Computed values

Q: What does r²SCAN+U give for KBe2MoF8 [R-3, rhombohedral]?
A: The energy of formation is -3.2 eV/atom.

Q: What does r²SCAN+rVV10 give for RbTlCdBr6 [P312]?
A: The field gradient Vzz (Cd) is -0.104 ×10²¹ V/m², the field gradient's asymmetry (Cd) is 0.00, the field gradient Vzz (Br) is 23.4 ×10²¹ V/m², the field gradient's asymmetry (Br) is 0.99, the quadrupole coupling size (Br) is 174 MHz and the highest NQR line (Br) is 101 MHz.

Task: estimate the r²SCAN+rVV10 result for C2H4N2O4 [P-1, triclinic].
Answer: hole mass (at 2° from [1−10]) 7.4 m_e

Q: What does r2SCAN give for Mg15Mn [P-6m2, hexagonal]?
A: The mean Bader charge (Mn) is -4.50 e.

Q: What does r2SCAN give for Y2SiSe [C2/c, monoclinic]?
A: The mean Bader charge (Y) is 1.76 e, the mean Bader charge (Si) is -2.05 e and the mean Bader charge (Se) is -1.47 e.

Task: estimate the r2SCAN result for Sc2Ni7 [P63/mmc, hexagonal].
Answer: nearest neighbours (Ni–Ni) 2.36 Å and nearest neighbours (Sc–Ni) 2.70 Å

Task: estimate the r2SCAN result for Pd3Pt2Ga2 [C2/m, monoclinic].
Answer: states at the Fermi level per eV per atom of its element (Pd 4d) 0.42, states at the Fermi level per eV per atom of its element (Pt 5d) 0.38, states at the Fermi level per eV per atom of its element (Ga 4s) 0.070 and states at the Fermi level per eV per atom of its element (Ga 4p) 0.30

Q: What does r2SCAN give for ordered Y3In0.25Al1.75 [I4/mcm, tetragonal]?
A: The energy of formation is -0.4 eV/atom.

Q: What does r2SCAN give for Ba2Pd6SiSb [R-3m, rhombohedral]?
A: The mean Bader basin volume (Ba) is 27.1 Å³, the mean Bader basin volume (Pd) is 23.0 Å³, the mean Bader basin volume (Si) is 13.3 Å³ and the mean Bader basin volume (Sb) is 22.9 Å³.

Task: estimate the r²SCAN+U result for Mg2MnSnO6 [R3].
Answer: mean Bader charge (Mg) 1.76 e, mean Bader charge (Mn) 2.04 e, mean Bader charge (Sn) 2.54 e and mean Bader charge (O) -1.35 e

Q: What does r²SCAN+rVV10 give for Y5HgSe4 [I4/m, tetragonal]?
A: The interband ε2 (3 eV) is 5.6 and the interband ε2 (5 eV) is 5.2.

Q: What does r2SCAN give for CaPt2B [P6222, hexagonal] (remark: metallic, and in good metals electrons carry most of the heat)?
A: The bulk over shear modulus is 3.24, the longitudinal sound speed is 4.26 km/s, the transverse sound speed is 1.99 km/s, the mean sound speed is 2.24 km/s, the Debye temperature is 264 K and the minimum lattice thermal conductivity is 0.72 W/(m K).

Q: What does r2SCAN give for Ba3Ir4Zn4 [I-43m]?
A: The energy of formation is -0.3 eV/atom.

Q: What does r2SCAN give for FeSeS [P213]?
A: The electron density of states mass is 0.40 m_e, the effective density of conduction states at 300 K is 6.3e+18 per cm³, the distance to the next conduction band is 0.95 eV, the hole mass is 7.9 m_e, the hole density of states mass is 18 m_e and the effective density of valence states at 300 K is 2e+21 per cm³.

Q: What does r2SCAN give for YRhIn [Pnma]?
A: The states at the Fermi level is 0.51 per eV per atom.

Task: estimate the r²SCAN+rVV10 shifted to the HSE06 gap result for C16H20N6O8Zn [P-1].
Answer: refractive index at 589 nm (at 33° from a) 1.56, refractive index at 589 nm (at 48° from c) 2.02 and refractive index at 589 nm (at 53° from c) 2.09

Task: estimate the r2SCAN result for Fe2NiSi [I4/mmm, tetragonal].
Answer: states at the Fermi level 0.34 per eV per atom

Q: What does r²SCAN+rVV10 give for Sr3Ag2Bi3 [Cmcm, orthorhombic]?
A: The absorption of a small sphere in water (400 to 700 nm) is 11 μm²/μm³ and the absorption of a small sphere in water (700 to 1350 nm) is 4.5 μm²/μm³.

Task: estimate the r2SCAN result for Fe8Ni [I4/mmm, tetragonal].
Answer: interband ε2 (3 eV) 14 and interband ε2 (5 eV) 6.0

Q: What does r2SCAN give for Ca3Si2P4 [P21/c, monoclinic]?
A: The bulk over shear modulus is 1.37, the longitudinal sound speed is 6.93 km/s, the transverse sound speed is 4.21 km/s, the mean sound speed is 4.66 km/s, the Debye temperature is 496 K and the minimum lattice thermal conductivity is 1.1 W/(m K).

Task: estimate the HSE06 result for cubic elpasolite Cs2KEuCl6.
Answer: computed band gap 2.8 eV

Q: What does r²SCAN shifted to the HSE06 gap give for LaSiF7 [P21/m]?
A: The refractive index at 589 nm (along b) is 1.43, the refractive index at 589 nm (at 34° from c) is 1.43 and the refractive index at 589 nm (at 46° from a) is 1.44.

Q: What does r²SCAN+U give for CuCrW2O8 [C2/c, monoclinic]?
A: The shear modulus is 69.6 GPa, the Young's modulus is 184 GPa, the Poisson ratio is 0.32, the density is 7.85 g/cm³, the hydrostatic bulk modulus is 168 GPa and the universal anisotropy index is 0.19.

Q: What does r2SCAN give for Pd15Sn4Sb [P4/mmm, tetragonal]?
A: The permittivity at 633 nm (ε1) is -10 and the permittivity at 633 nm (ε2) is 35.